Calculated properties

With r²SCAN molecular dynamics, we obtain for the recoil ejection of Al(OH) from the surface of AlN(0001), with OH on three in four of the top Al atoms and H2O on the rest (kick along the outward normal to the group Al(OH) as a whole, which has 3 Al-N bonds to the surface and whose Al lies 2.28 Å below the highest atom, 1.00 nm² cell at 0 K) (remark: not checked against measurements; may be off, as the trajectory didn't conserve energy well) an outward E$_{kin}$ of Al(OH) after escape (estimate for 12.62 eV recoil) of 0.35 eV.